Computed values

* non-crystalline Ga-Zn oxide of metal composition Ga:Zn = 1:5, H on metal at an O vacancy holding one H (charge -1; with two electrons trapped on metals): DFT-r2SCAN (remark: such values missed their lab check, which had only other elements; a learned potential made the glass; some sites may ionize in a larger cell; some sites aren't minima in HSE06; most sites are probably less stable than at charge +1) avg. absolute ²H QCC (C_Q, 25 sites) 0.054 MHz, magnitude of the ²H NQCC C_Q, lowest of 25 sites 0.029 MHz, ²H nuclear quadrupole coupling constant C_Q (absolute value, maximum over 25 sites) 0.095 MHz, SD (1σ) of abs(C_Q) for ²H over 25 sites 0.017 MHz, size of the quadrupole coupling C_Q of ²H, mean over the 5 sites where it's bonded to 1 Ga and 1 Zn 0.070 MHz, mean abs(C_Q) of ²H over 12 sites coordinated by 2 Zn 0.055 MHz
* the gas-phase protolysis MoHCl4 + H2 → MoH2Cl3 + HCl: transition-state theory with Eckart tunneling on ωB97M-V//ωB97X-D3(BJ) (remark: this method missed its lab check on rates; a lower saddle may exist) log10 of the per-collision reaction probability at 100 °C in the high-pressure limit -16.8, log10 of the per-collision reaction probability at 200 °C in the high-pressure limit -14.0, log10 of the per-collision reaction probability at 300 °C in the high-pressure limit -12.1, log10 of the per-collision reaction probability at 400 °C in the high-pressure limit -10.8
* Bi3SbTe6 (space group R-3m), interstitial W, an ordered alloy: G0W0@r2SCAN + r2SCAN+rVV10 relaxation energies (remark: a lower state may be missing; spin-orbit coupling matters here, and is left out; less sure for a partly filled d or f shell; a charge may not be stable; not converged with the cell's size; not checked against measurements) charge-state transition level (0/+1) referenced to the VBM 0.56 eV
* low-density a-InGaZnO$_4$ (ρ = 5.53 g/cm³), Ga atom (bonded to 4 O; 3.13 Å from the defect) at an O vacancy holding two H (charge 0; as two H on metals; the missing O was bonded to 3 In and 1 Ga; nearest metals Ga at 1.9 Å, In at 2.3 Å, In at 2.4 Å, In at 2.8 Å and Zn at 3.3 Å): DFT-r2SCAN (remark: such values missed their lab check; a learned potential made the glass; includes a lasting rearrangement of the glass) ⁷¹Ga NMR quadrupolar coupling parameter C_Q -14.2 MHz, quadrupolar asymmetry 0.72
* amorphous indium gallium zinc oxide with an atomic ratio of In:Ga:Zn = 3:2:1, O atom (bonded to 1 In and 2 Zn; 2.82 Å from the defect) at interstitial H (charge +1; as a hydroxyl; nearest metals Ga at 2.4 Å, Zn at 2.5 Å, Ga at 2.8 Å, Zn at 2.9 Å and Ga at 3.1 Å): DFT-r2SCAN (remark: such values missed their lab check; a learned potential made the glass) electric quadrupole coupling constant C_Q of the O-17 nucleus -4.37 MHz, quadrupolar asymmetry 0.73
* hydroxylated α-Al$_2$O$_3$(0001) (15.3 bridging OH nm⁻²), reaction O-H* + (O)2Ta(NMe2)3* → (O)3Ta(NMe2)2* + HNMe2 (later ligand exchange; following O-H* + Ta(NMe2)5 → O-Ta(NMe2)4* + HNMe2 and then O-H* + O-Ta(NMe2)4* → (O)2Ta(NMe2)3* + HNMe2; the grafted Ta is bonded to two O and one OH of the surface), 1.37 nm² surface cell: r2SCAN+rVV10 vacuum-referenced highest occupied level of the reacted slab once any volatile product has desorbed -4.38 eV, vacuum-aligned lowest empty level of the slab after reaction and purge of any gaseous product -1.40 eV, difference in surface-normal dipole per cell, reacted surface without any gaseous product minus the step's starting surface (positive towards the vacuum) 0.22 e Å
* bare (111)-oriented aluminum surface, ordered monolayer of the sulfonic acid C18H38O3S (R-SO3H → RSO3* + ½ H2, R = octadecyl), 4.15 × 10¹⁴ molecules/cm², 2 per cell: rev-vdW-DF2 (remark: this kind of calculation missed its lab check; such tilts were far too large) average tail tilt angle from the surface normal 43 degrees
* non-crystalline In-Zn oxide of metal composition In:Zn = 1:1, O atom (neighbours Zn at 1.95 Å (which has 4 O), Zn at 1.98 Å (4 O), In at 2.17 Å (5 O), In at 2.21 Å (6 O)), melt-quench model no. 7, without defects, 1 eV smearing, energy calibration from the experimental ZnO peak position: LAK with a full core hole on r2SCAN geometries (remark: such values missed their lab check; a learned potential made the glass) photon energy at which the O K-edge absorption cross section first reaches 0.25 Mb 531.65 eV, intensity-weighted mean energy of the O K-edge absorption (528–548 eV) 538.28 eV, oxygen K-edge absorption peak energy (1st of 2 peaks) 533.9 eV, position of the 2nd of 2 oxygen K-edge absorption peaks 537.4 eV
* clean (0001) surface of hexagonal La$_2$O$_3$, N atom (bonded to 2 H and C, and to La of the surface; donating 2 H bonds to O) of intact adsorbed aniline, adsorption density 0.83 nm⁻²: r2SCAN on r2SCAN+rVV10 geometries Bader atomic charge q(N) in the electronic ground state -1.36 e
* Cl-covered In$_{0.5}$Ga$_{0.5}$As(110) at a coverage of 4.1 Cl atoms/nm², starting from the clean surface, reaction 1/2 Cl2(g) → Cl(surface), surface unit cell of 1.46 nm²: rev-vdW-DF2//r2SCAN+rVV10 (remark: r2SCAN+rVV10 missed its lab check on metals; a rebuilt layer, which a real surface needn't reach; the alloy is an ordered stand-in) mean energy of reaction for building up this coverage from zero -1.73 eV, mean reaction energy between 2.7 nm⁻² and this coverage -1.52 eV
* bare (100) surface of ZrN, ordered monolayer of the phosphonic acid C4H11O3P (R-PO(OH)2 → RPO3H* + ½ H2, R = butyl), 3.82 × 10¹⁴ molecules/cm², 2 per cell: rev-vdW-DF2 tail gauche bond count 0 per cell, mean molecule–substrate bond count 2 per molecule, average O–Zr bond length (molecule–surface) 2.21 Å
* OH-terminated α-cristobalite SiO$_2$(101) with 4.9 single Si-OH groups per nm², band of the antisymmetric deformation of CH3 bonded to N (11 modes per cell) at the reacting site after the step Mg-O-H* + Hf(NMe2)4 → Mg-O-Hf(NMe2)3* + HNMe2 (earlier: MgCp2 binds at O-H and loses Cp as CpH, then H2O replaces the grafted group's Cp with OH, releasing CpH), 1.6 nm² supercell: r2SCAN+rVV10 (remark: such values missed their lab check in r2SCAN+rVV10; the product may have lower forms) intensity-weighted band centre (harmonic) 1483 cm-1, harmonic vibrational frequency upon H-to-D isotopic substitution 1066 cm-1
* H-covered Ge(001)-2×1, reaction SiH3(g) + H* → SiH4(g) (abstraction by a radical) at a surface Ge atom, 2.56 nm² cell: HSE06-D3(BJ)//r2SCAN+rVV10 with a CCSD(T) cluster correction (remark: r2SCAN+rVV10 missed its lab check on barriers; no saddle was found) overall activation energy, largest rise from any state to a later one, with desorption included 0.30 eV
* 3C-SiC, point defect $\mathrm{Co_{Si}}$, 3C polytype, charge 0, spin 1/2, about Cs symmetry, nucleus: Si with 4 C at 1.86 to 1.89 Å, 3.13 Å from the atom with the most spin: r2SCAN on HSE06 geometries atomic spin population (Voronoi partitioning) 0.015 electrons
* gas-phase reaction MoCp2 + cyclo[NHSiH2NHSiH2] → MoH(cyclo[NSiH2NHSiH2])Cp2, second reactant: a molecular model of a silazane ring of two Si; surface modeled: silicon nitride: transition-state theory with Eckart tunneling on ωB97M-V//ωB97X-D3(BJ) (remark: not checked against measurements; a structure keeps a stray imaginary mode; needs a change of spin, so may be far slower; another path, which needs no crossing of spins, may set the rate) common logarithm of the limiting high-pressure reaction probability per collision via the singlet route at 100 °C -12.4, common logarithm of the limiting high-pressure reaction probability per collision via the singlet route at 200 °C -11.2, common logarithm of the limiting high-pressure reaction probability per collision via the singlet route at 300 °C -10.3, common logarithm of the limiting high-pressure reaction probability per collision via the singlet route at 400 °C -9.7
* TiSi2 (space group Cmcm), Fe migration by the vacancy mechanism, on Ti's site, paired with a vacancy of Ti, axes a < c < b, rich limits set by the pure elements or spontaneous vacancies, ignoring other compounds: PBEsol on r2SCAN geometries (remark: the same calculation in r2SCAN missed its lab check; an upper bound; diffusion in real samples may be far faster) E$_a$ for diffusion, equilibrium c$_v$, Ti-rich 6.88 eV, E$_a$ for diffusion, equilibrium c$_v$, Si-rich 4.86 eV
* RuO$_2$ (space group P4$_2$/mnm, #136), F interstitial migration, highest saddle point for 3D diffusion, F coordinated by 3 Ru and 4 O, host O displaced from lattice sites: DFT-r2SCAN (remark: run without spin, though r2SCAN would give the crystal moments) QTAIM atomic charge q(F) -0.66 e, volume of the F atom's Bader basin 9.4 Å3
* bilayer of GaSe-type GaInSe2 (Se-Ga-In-Se from the bottom) on GaSe-type GaInSe2 (Se-In-Ga-Se from the bottom) with its upper layer shifted 5/12 of the cell's long diagonal from AbbA AccA stacking, sites lettered from the bottom, anions in capitals, AbbA BaaB is at 1/3: r2SCAN+rVV10 (remark: not checked against measurements) energy difference from the AbbA BaaB stacking 8.85 meV per unit cell, interlayer gap Δz between the interfacial atomic planes 3.328 Å
* rhombohedral InGaZnO$_4$ (R3m) with Pb substituting for 25% of the Zn (3.1×10²¹ dopants per cm³), non-SOC calculation, crystal with distinct Ga and Zn layers, ordered array of charge-neutral dopants, local symmetry C$_s$, undoped lattice constants from r2SCAN: LAK on r2SCAN geometries (remark: not checked against measurements; the host is distorted throughout the cell; one dopant per cell can't show mixed charge states) number of free carriers per dopant atom in the host bands 0.00
* HfSSe over HfS$_2$ (Se, Hf and S planes from the bottom up) at the AbC AcB/AbC BaC midpoint stacking, stacking sequence read from the bottom up, capital letters denote anions, lattice-matched by strain: optB86b-vdW (remark: not checked against measurements; sensitive to the choice of valence shells) energy measured from that of the AbC AcB stacking sequence 13.59 meV per unit cell, interlayer gap Δz between the interfacial atomic planes 3.164 Å
* clean wz-ZnO(10$\bar{1}$0) surface, reacted Si2H6 (split into H4Si2 (on O and Zn) and 2 × H (on Zn)), adsorption density 0.75 nm⁻²: r2SCAN on r2SCAN+rVV10 geometries (remark: other products may be lower) ΔE$_{vac}$ (adsorbate-covered minus adsorbate-free surface) -0.06 eV
* prereaction complex for the ligand exchange NbH$_3$F$_2$(g) + AlH$_3$(g) → NbH$_4$F(g) + AlH$_2$F(g), singlet spin state: ωB97M-V//ωB97X-D3(BJ) (remark: not checked against measurements) enthalpy change from the free reactants at 298 K -107.5 kJ mol⁻¹
* amorphous indium gallium zinc oxide with an atomic ratio of In:Ga:Zn = 2:2:1, O atom (neighbours Ga at 1.88 Å (which has 4 O), Ga at 1.90 Å (4 O), In at 2.12 Å (6 O)), melt-quench model no. 7, without defects, 1 eV smearing, energy calibration from the experimental ZnO peak position: r2SCAN with half a core hole (remark: such values missed their lab check; a learned potential made the glass) photon energy at which the O K-edge absorption cross section first reaches 0.25 Mb 532.60 eV, intensity-weighted mean energy of the O K-edge absorption (528–548 eV) 538.82 eV, oxygen K-edge absorption peak energy (1st of 3 peaks) 534.6 eV, position of the 2nd of 3 oxygen K-edge absorption peaks 538.3 eV, O K-edge XANES peak position (peak 3 of 3) 543.1 eV
* gas-phase silylation reaction InF$_3$ + SiHCl$_3$ → In(SiCl$_3$)F$_2$ + HF: transition-state theory with Eckart tunneling on CCSD(T)//ωB97X-D3(BJ) (remark: not checked against measurements; its basis overbinds saddles with such heavy atoms, so the barrier is probably too low) log₁₀ of the second-order rate constant (cm³ molecule⁻¹ s⁻¹) in the infinite-pressure limit at 100 °C -26.9, log₁₀ of the second-order rate constant (cm³ molecule⁻¹ s⁻¹) in the infinite-pressure limit at 200 °C -24.3, log₁₀ of the second-order rate constant (cm³ molecule⁻¹ s⁻¹) in the infinite-pressure limit at 300 °C -22.5, log₁₀ of the second-order rate constant (cm³ molecule⁻¹ s⁻¹) in the infinite-pressure limit at 400 °C -21.3
* a shorted capacitor of polar (Pca21) Hf0.5Zr0.5O2 (001) between Ti-ended TiN(111) electrodes, 8 cation planes thick, ordered alloy, rock-salt TiN strained to fit the film, abrupt single-domain model, polarization counted from cubic fluorite, with Sc in place of all the outermost cations and 1/2 O removed for each outermost cation at its top interface, at the top electrode: r2SCAN+rVV10 (remark: this method missed its lab check; includes any change in the interface's bonding) effective electrode screening length (λ$_{eff}$) 0.176 Å
* monoclinic ZrO$_2$, point defect $\mathrm{Ni_{Zr}}$, N↑ − N↓ equivalent to 1 μB at q = -1 and 2 μB at q = -2: DFT-r2SCAN (remark: such values missed their lab check) Franck–Condon shift d$_{FC}$ in charge state -1, from the geometry of charge state -2 0.92 eV, S$_{HR}$ in charge state -1, from the geometry of charge state -2 18, effective vibrational energy ħΩ of the charge -1 state along the -1/-2 configuration coordinate 42 meV, Franck–Condon shift d$_{FC}$ in charge state -2, from the geometry of charge state -1 1.07 eV, S$_{HR}$ in charge state -2, from the geometry of charge state -1 23, effective vibrational energy ħΩ of the charge -2 state along the -1/-2 configuration coordinate 40 meV
* H interstitial near the SiO$_2$–Ge(001) interface, on the a-SiO$_2$ side, 1.0 Å from interface 2, bonds: 1 O at charge +1, 1 Ge at charge -1: DFT-r2SCAN (remark: one site in one model; one charge is only metastable; its rebonding leaves an atom further out short of a bond; its depth differs with its charge; the same calculation in HSE06 missed its lab check) +1/-1 CTL with respect to the VBM of Ge 0.32 eV
* non-crystalline In-Ga oxide of metal composition In:Ga = 2:1, In atom (bonded to 7 O; 3.17 Å from the defect) at interstitial H (charge -1; as H on metal; nearest metals Ga at 1.6 Å, In at 2.1 Å, In at 2.6 Å, In at 3.2 Å and In at 3.5 Å): DFT-r2SCAN (remark: not checked against measurements; a learned potential made the glass; usually not the lowest form at this charge; without the cell's charged background, about 0.2 eV higher per unit of positive charge; with the core hole its sign may differ) ΔE$_B$(In 1s, initial state) with respect to the pristine-film In average -0.30 eV, defect-induced initial-state shift in the In 1s binding energy of the same atom -0.33 eV
* Zn$_{0.67}$Mg$_{0.33}$O in the zinc blende structure with Se on 2.08% of anion sites, no applied stress, one SQS realization with cell contents Zn$_{32}$Mg$_{16}$O$_{47}$Se: DFT (LDA) (remark: not checked against measurements) lattice parameter a 4.518 Å
* HfZrO$_4$ (space group Pc, #7), $\mathrm{La_{Zr}}$–$\mathrm{Ti_{Hf}}$, polar orthorhombic phase, Hf and Zr in alternate (001) planes, charge 0, spin 1/2, about C1 symmetry, nucleus: Zr with 7 O at 2.03 to 2.29 Å, 2.17 Å from the atom with the most spin: r2SCAN on HSE06 geometries (remark: a lower, rearranged state exists; the isotropic part is numerically unsure by about 3 MHz; the isotropic part lacks core polarization; in a test radical the isotropic part was over 25% off the all-electron value) ⁹¹Zr Fermi contact term A$_{iso}$ 11.1 MHz
* vacancy on the Nb sublattice at the Nb/Si-terminated (11$\bar{2}$0) facet of NbSi$_2$ (C40), ideal bulk truncation, energetically most favorable termination: RPBE (remark: not checked against measurements; this ideal face wouldn't be stable in equilibrium) effective formation energy at 300 °C relative to the stoichiometric bulk crystal 0.31 eV
* SiHI$_2$* on Si-terminated RhSi(011) (MnP prototype, b < a < c) at a preadsorbed Si coverage of 12.6 nm⁻², 1.58 nm² surface supercell: RPBE//rev-vdW-DF2 (remark: the same calculation in rev-vdW-DF2 missed its lab check on clean surfaces; an adsorbed state may be short-lived; the search may have missed a lower arrangement of the layer) shift in adsorption energy vs. the clean surface (positive if weaker) 0.59 eV